As measured, unstrained Cr3Se4 (C2/m) has an ordered moment of 4 μB (for Cr, 4.2 K, Cr I site).
Task: estimate the DFT-PBEsol result for Cr3Se4 in P-1 ((001) in-plane biaxial strain of -1.5%).
Answer: mean density of states in a window of roughly ±0.4 eV centred on EF 0.509 states/eV per atom, largest atomic spin magnetic moment 2.649 μB, energy relative to the unstrained structure 2.806 meV atom⁻¹ and average in-plane stress (σxx + σyy)/2 (tensile > 0) -1.665 GPa

Q: What does HISS give for Ni4AgPdSn8 in C2/m ((001) in-plane biaxial strain of -1%)?
A: The mean density of states in a window of roughly ±0.4 eV centred on EF is 0.246 states/eV per atom, the energy relative to the unstrained structure is 2.242 meV atom⁻¹ and the average in-plane stress (σxx + σyy)/2 (tensile > 0) is -1.938 GPa.